Calculated properties

crystal; symmetry; system; theory; remark; result; lab value
tetragonal Ir4MgSr2Ge3; P-4m2; Zn incorporated on the Mg sublattice (ZnMg), sublattice concentration 1/4; r²SCAN; -; "lattice parameter a 4.238 Å; unit cell dimension c 10.51 Å; average bond length at the dopant site (4 nearest neighbors) 2.511 Å; change in cell volume per atom -0.415 %"; -
monoclinic Ga6Te2Se3S; Cm; two-dimensional structure, 2-layer; r2SCAN+D3(BJ); doubtful; electron affinity (EA) 3.9 eV; -
monoclinic ScYLa2; Cm; neutral vacant Sc site (VSc), supercell of 36 atoms; GGA-PBEsol; -; "average outward relaxation of the first-neighbor shell around the defect -0.004 Å; displacement d_max of the most displaced host atom 0.190 Å"; -
orthorhombic SnCdCu2S2Se2; Fmm2; Bi incorporated on the Sn sublattice (BiSn), sublattice concentration 1/4; r²SCAN; -; substitution energy E_sub 1.2 eV; -
3R-MoS2; R3m; Rh incorporated on the Mo sublattice (RhMo), sublattice concentration 1/16; rVV10; -; "total magnetic moment per cell 3 Bohr magnetons; largest local magnetic moment (spin contribution) 0.608 Bohr magnetons"; -
Ir5Mn; -; thin (010)-oriented layer, thickness ≈ 11 Å, Co substituted for the outermost Ir; BEEF-vdW; -; work function φ 4.5 eV; -
orthorhombic Hf4O; Fdd2; -; MACE-MPA-0 (machine-learned potential); -; lowest zone-centre optic mode frequency (negative when imaginary) 58.22 cm^-1; -
Rh2Ga5; P-1; neutral Ga vacancy (9-fold site), 28-atom cell, Rh-rich; mBEEF; doubtful: it includes the strain energy of another functional's geometry; defect formation enthalpy ΔHf 1.1 eV; -
CsCl-type CoSc(110) slab; -; d_slab = 8.7 Å; HSE06; doubtful; magnetization M 0.3 μB per atom; -
TiNiAl6; C2/m; (010) surface, 9.8 Å film; GGA-PBEsol; -; near-Fermi-level density of states (DOS, window half-width ≈ 0.2 eV) 0.599 states/eV per atom; -
tetragonal Au2VNb2(001) slab; I4/mmm; d_slab = 22.8 Å; mBEEF; -; surface energy 1.4 J m⁻²; -
monoclinic TiBaO3(001) slab; C2/c; d_slab = 11.9 Å; HSE06; -; calculated min. direct gap 5.348 eV; bulk TiBaO3 (tetragonal, P4mm): smallest direct gap = 3.13 eV (single crystal, 298 K, from k^2 extrapolation, optical absorption edge)
tetragonal ordered AlP0.2Sb0.8(100) slab; I-4; d_slab = 19.0 Å; LDA; doubtful: it includes the strain energy of another functional's geometry; surface energy 1.1 J m⁻²; -
orthorhombic CrGe2(001) slab; Pnma; d_slab = 8.2 Å; r²SCAN; -; "near-Fermi-level density of states (DOS, window half-width ≈ 0.2 eV) 0.446 states/eV per atom; electron spin polarization in an energy window around EF -1.08 %; largest local magnetic moment (spin contribution) 3.433 Bohr magnetons"; -
Ba2HgPSb; P21/m; (100) surface, 7.6 Å film; HSE06; -; "average distance from each atom to its closest neighbor 2.848 Å; separation of the film's two opposite outermost atomic planes 5.528 Å; shortest nearest-neighbor distance 2.503 Å"; -
orthorhombic Zn2MgS2Se(100) slab; Imm2; d_slab = 9.7 Å; GGA-PBEsol; -; VBM depth below vacuum 5.9 eV; -
Ti2Rh8ZnIn3Ga2; I4/mmm; -; SG4; -; calculated bandgap energy 0.0 eV; -
orthorhombic TaSr2RbO5; Immm; -; GGA-PBEsol; -; θD from the mean sound velocity 393.3 K; -
monoclinic Pb3SSe2; P21/m; neutral vacant Se site (VSe) (site 2 of 2), supercell size: 24 atoms, reference: pure elements; SevenNet-l3i5 (machine-learned potential); -; defect formation enthalpy ΔHf 1.9 eV; -
tetragonal Al5Ni2Co2Ru(110) slab; P4mm; d_slab = 4.1 Å; GGA-PBEsol; -; work function φ 4.8 eV; -
Zr2PbC; P63/mmc; (11-20) surface, 8.4 Å film; r²SCAN; -; near-Fermi-level density of states (DOS, window half-width ≈ 0.2 eV) 0.482 states/eV per atom; -
h-BN; -; Ga incorporated on the B sublattice (GaB), with 12.5% gallium; DSH; -; "calculated maximum gap around the Fermi energy 4.839 eV; calculated energy gap between occupied and unoccupied states 4.839 eV"; undoped BN (hexagonal, P63/mmc): band gap = 6.4 eV (approximate)
hexagonal Rh3W; P63/mmc; Sr incorporated on the Rh sublattice (SrRh), sublattice concentration 1/18; HSE12; -; near-Fermi-level density of states (DOS, window half-width ≈ 0.4 eV) 0.428 states/eV per atom; -
rhombohedral Ga2LuLaO6; R32; -; r2SCAN+D3(BJ)-ATM; doubtful: the cell and its end members may not have kept one structure; ΔH_mix relative to LaGaO3 (R-3c) and LuGaO3 (R-3c) 20.44 meV per atom; -
PtMn; P4/mmm; Al substituting for Pt, 1 in 16; HSE06; -; total magnetic moment per cell 0.000 Bohr magnetons; -
PdRh; -; thin (11-20)-oriented layer, around 10 Å in thickness; AM05; -; work function φ 4.6 eV; -
trigonal Pb3Fe2TaO9; P-3m1; neutral vacant Fe site (VFe), supercell size: 30 atoms, reference: pure elements; HSE06; doubtful: it includes the strain energy of another functional's geometry; defect formation enthalpy ΔHf 7.3 eV; -
tetragonal Rh3Nb2Mg; P4/mmm; -; GGA-PBEsol; without LO-TO splitting; highest phonon wavenumber at q = 0 (without LO–TO splitting) 297 cm^-1; -
orthorhombic ordered AlP0.8Sb0.2; Imm2; -; mTASK; -; hole effective mass (harmonic mean over directions) 0.347 m0; -
Sc4AsTe4; C2/m; neutral Sc vacancy (next to 2 As and 4 Te), 27-atom cell; GGA-PBEsol; -; near-Fermi-level density of states (DOS, window half-width ≈ 0.4 eV) 0.192 states/eV per atom; -
tetragonal Ni5CoS8; I-4m2; neutral S self-interstitial (S_{i}), supercell size: 28 atoms, reference: pure elements; LDA; doubtful: it includes the strain energy of another functional's geometry; defect formation enthalpy ΔHf 2.0 eV; -
triclinic NbHf2TiO8; P1; -; OFR2; -; "near-Fermi-level density of states (DOS, window half-width ≈ 0.4 eV) 0.309 states/eV per atom; electron spin polarization in an energy window around EF 61.53 %; largest local magnetic moment (spin contribution) 0.480 Bohr magnetons"; -